First-principles data

Compound & Space group & System & Theory & Remark & Result \\
\hline
3C-SiC & F$\bar{4}$3m & As interstitial (As$_\text{i}$), defect charge +1, spin moment 2 μ$_B$, concentration 1·10²⁰ cm⁻³, neglecting scattering by free electrons and holes & HSE06 (partly with r2SCAN force constants) + T-matrix and Boltzmann transport & the same calculation in r2SCAN missed its lab check on dopants that give free carriers; the defect's scattering is probably a little low; leaves out scattering by the defect's spin or reorientation; rough, as a distortion around the defect is nearly unstable & average defect scattering rate of 2 THz phonons from the force-constant difference alone 1.8 ns⁻¹; average defect scattering rate of 3 THz phonons from the force-constant difference alone 22 ns⁻¹; average defect scattering rate of 4 THz phonons from the force-constant difference alone 290 ns⁻¹; average defect scattering rate of 6 THz phonons from the force-constant difference alone 170 ns⁻¹; average defect scattering rate of 8 THz phonons from the force-constant difference alone 200 ns⁻¹; average defect scattering rate of 12 THz phonons from the force-constant difference alone 120 ns⁻¹ \\
β-Ga2O3 & C2/m & Hf on Ga's site, octahedral Ga site, charge +1, no free-carrier scattering, 1e20 defects/cm³ & r2SCAN + T-matrix and Boltzmann transport & this method missed its lab check on dopants that give free carriers; the defect's scattering is probably a little low & average defect scattering rate of 1.5 THz phonons from the force-constant difference alone 0.47 ns⁻¹; average defect scattering rate of 2 THz phonons from the force-constant difference alone 2.3 ns⁻¹; average defect scattering rate of 3 THz phonons from the force-constant difference alone 27 ns⁻¹; average defect scattering rate of 4 THz phonons from the force-constant difference alone 52 ns⁻¹; average defect scattering rate of 6 THz phonons from the force-constant difference alone 33 ns⁻¹ \\
ZnInGaO$_4$ & R3m & substitutional Ta on the Zn site (Ta$_\text{Zn}$), ordered cell, defect charge +3, defect density 1e20 cm⁻³, scattering by free carriers not included & PBEsol (partly with r2SCAN force constants) + T-matrix and Boltzmann transport & the same calculation in r2SCAN missed its lab check on dopants that give free carriers; the defect's scattering is probably a little low; the real, disordered material conducts heat much less well & average defect scattering rate of 0.5 THz phonons from the force-constant difference alone 0.084 ns⁻¹; average defect scattering rate of 1 THz phonons from the force-constant difference alone 1.5 ns⁻¹; average defect scattering rate of 1.5 THz phonons from the force-constant difference alone 12 ns⁻¹; average defect scattering rate of 2 THz phonons from the force-constant difference alone 170 ns⁻¹; average defect scattering rate of 3 THz phonons from the force-constant difference alone 50 ns⁻¹; average defect scattering rate of 4 THz phonons from the force-constant difference alone 90 ns⁻¹ \\
α-Al$_2$O$_3$ & - & substitutional Cu on the Al site (Cu$_\text{Al}$), neutral charge state, spin moment 2 μ$_B$, defect density 1×10²⁰ cm⁻³ & HSE06 (partly with r2SCAN force constants) + T-matrix and Boltzmann transport & the same calculation in r2SCAN missed its lab check; leaves out scattering by the defect's spin or reorientation & average defect scattering rate of 2 THz phonons from the force-constant difference alone 0.045 ns⁻¹; average defect scattering rate of 3 THz phonons from the force-constant difference alone 0.25 ns⁻¹; average defect scattering rate of 4 THz phonons from the force-constant difference alone 0.82 ns⁻¹; average defect scattering rate of 6 THz phonons from the force-constant difference alone 5.0 ns⁻¹; average defect scattering rate of 8 THz phonons from the force-constant difference alone 14 ns⁻¹; average defect scattering rate of 12 THz phonons from the force-constant difference alone 30 ns⁻¹ \\
alpha-Ge & - & H interstitial (H$_\text{i}$), 1×10²⁰ cm⁻³ of defects in the +1 charge state, neglecting phonon-carrier scattering & HSE06 (partly with r2SCAN force constants) + T-matrix and Boltzmann transport & the same calculation in r2SCAN missed its lab check on dopants that give free carriers; rough, as an atom is too loosely held to be harmonic & average defect scattering rate of 0.5 THz phonons from the force-constant difference alone 0.0032 ns⁻¹; average defect scattering rate of 1 THz phonons from the force-constant difference alone 0.054 ns⁻¹; average defect scattering rate of 1.5 THz phonons from the force-constant difference alone 0.71 ns⁻¹; average defect scattering rate of 2 THz phonons from the force-constant difference alone 39 ns⁻¹; average defect scattering rate of 3 THz phonons from the force-constant difference alone 13 ns⁻¹; average defect scattering rate of 4 THz phonons from the force-constant difference alone 4.4 ns⁻¹ \\
wurtzite AlN & - & substitutional Si on the N site (Si$_\text{N}$), 1×10²⁰ cm⁻³ of defects in the -1 charge state, neglecting phonon-carrier scattering & HSE06 (partly with r2SCAN force constants) + T-matrix and Boltzmann transport & the same calculation in r2SCAN missed its lab check on dopants that give free carriers; the defect's scattering is probably a little low; the change in the bonds probably reaches beyond the atoms calculated & average defect scattering rate of 2 THz phonons from the force-constant difference alone 0.96 ns⁻¹; average defect scattering rate of 3 THz phonons from the force-constant difference alone 6.3 ns⁻¹; average defect scattering rate of 4 THz phonons from the force-constant difference alone 31 ns⁻¹; average defect scattering rate of 6 THz phonons from the force-constant difference alone 210 ns⁻¹; average defect scattering rate of 8 THz phonons from the force-constant difference alone 150 ns⁻¹; average defect scattering rate of 12 THz phonons from the force-constant difference alone 120 ns⁻¹ \\
monoclinic HfO$_2$ & - & substitutional H on the O site (H$_\text{O}$), H relaxed away from the three-coordinate oxygen site, -1 charge state, 1×10²⁰ defects per cm³, electron–phonon scattering not included & r2SCAN + T-matrix and Boltzmann transport & this method missed its lab check on dopants that give free carriers; the defect's scattering is probably a little low; the change in the bonds probably reaches beyond the atoms calculated; the host's anharmonic force constants fit less well than usual & average defect scattering rate of 1.5 THz phonons from the force-constant difference alone 13 ns⁻¹; average defect scattering rate of 2 THz phonons from the force-constant difference alone 88 ns⁻¹; average defect scattering rate of 3 THz phonons from the force-constant difference alone 76 ns⁻¹; average defect scattering rate of 4 THz phonons from the force-constant difference alone 68 ns⁻¹; average defect scattering rate of 6 THz phonons from the force-constant difference alone 83 ns⁻¹; average defect scattering rate of 8 THz phonons from the force-constant difference alone 100 ns⁻¹ \\
BN & F-43m & Fe on B's site, neutral, 5 unpaired electrons, 1e20 defects/cm³ & r2SCAN + T-matrix and Boltzmann transport & this method missed its lab check; leaves out scattering by the defect's spin or reorientation & average defect scattering rate of 3 THz phonons from the force-constant difference alone 0.15 ns⁻¹; average defect scattering rate of 4 THz phonons from the force-constant difference alone 0.51 ns⁻¹; average defect scattering rate of 6 THz phonons from the force-constant difference alone 3.1 ns⁻¹; average defect scattering rate of 8 THz phonons from the force-constant difference alone 14 ns⁻¹; average defect scattering rate of 12 THz phonons from the force-constant difference alone 180 ns⁻¹; average defect scattering rate of 16 THz phonons from the force-constant difference alone 130 ns⁻¹ \\
c-In$_2$O$_3$ & - & substitutional P on the In site (P$_\text{In}$), In position of site symmetry C2, defect charge +2, defect density 1E20/cm³, electron-phonon scattering not included & r2SCAN + T-matrix and Boltzmann transport & this method missed its lab check on dopants that give free carriers; the defect's scattering is probably a little low & average defect scattering rate of 0.5 THz phonons from the force-constant difference alone 0.33 ns⁻¹; average defect scattering rate of 1 THz phonons from the force-constant difference alone 5.9 ns⁻¹; average defect scattering rate of 1.5 THz phonons from the force-constant difference alone 42 ns⁻¹; average defect scattering rate of 2 THz phonons from the force-constant difference alone 180 ns⁻¹; average defect scattering rate of 3 THz phonons from the force-constant difference alone 180 ns⁻¹; average defect scattering rate of 4 THz phonons from the force-constant difference alone 160 ns⁻¹ \\
C & Fd-3m & interstitial Al, charge +2, 1 unpaired electron, no free-carrier scattering, 1e20 defects/cm³ & PBEsol (partly with r2SCAN force constants) + T-matrix and Boltzmann transport & the same calculation in r2SCAN missed its lab check on dopants that give free carriers; leaves out scattering by the defect's spin or reorientation; from a small supercell, whose images affect the defect strongly & average defect scattering rate of 4 THz phonons from the force-constant difference alone 0.81 ns⁻¹; average defect scattering rate of 6 THz phonons from the force-constant difference alone 4.8 ns⁻¹; average defect scattering rate of 8 THz phonons from the force-constant difference alone 19 ns⁻¹; average defect scattering rate of 12 THz phonons from the force-constant difference alone 140 ns⁻¹; average defect scattering rate of 16 THz phonons from the force-constant difference alone 220 ns⁻¹; average defect scattering rate of 24 THz phonons from the force-constant difference alone 220 ns⁻¹ \\
c-Si & - & substitutional vanadium atom, defect charge -1, spin moment 2 μ$_B$, concentration 1·10²⁰ cm⁻³, neglecting scattering by free electrons and holes & PBEsol (partly with r2SCAN force constants) + T-matrix and Boltzmann transport & the same calculation in r2SCAN missed its lab check on dopants that give free carriers; leaves out scattering by the defect's spin or reorientation; from a small supercell, whose images affect the defect strongly & average defect scattering rate of 1 THz phonons from the force-constant difference alone 0.31 ns⁻¹; average defect scattering rate of 1.5 THz phonons from the force-constant difference alone 1.8 ns⁻¹; average defect scattering rate of 2 THz phonons from the force-constant difference alone 7.5 ns⁻¹; average defect scattering rate of 3 THz phonons from the force-constant difference alone 280 ns⁻¹; average defect scattering rate of 4 THz phonons from the force-constant difference alone 150 ns⁻¹; average defect scattering rate of 6 THz phonons from the force-constant difference alone 100 ns⁻¹ \\
MgO & Fm$\bar{3}$m & substitutional Se on the O site (Se$_\text{O}$), neutral defects at 1e20 cm⁻³ & HSE06 (partly with r2SCAN force constants) + T-matrix and Boltzmann transport & the same calculation in r2SCAN missed its lab check & average defect scattering rate of 2 THz phonons from the force-constant difference alone 0.23 ns⁻¹; average defect scattering rate of 3 THz phonons from the force-constant difference alone 1.6 ns⁻¹; average defect scattering rate of 4 THz phonons from the force-constant difference alone 7.7 ns⁻¹; average defect scattering rate of 6 THz phonons from the force-constant difference alone 200 ns⁻¹; average defect scattering rate of 8 THz phonons from the force-constant difference alone 200 ns⁻¹; average defect scattering rate of 12 THz phonons from the force-constant difference alone 240 ns⁻¹ \\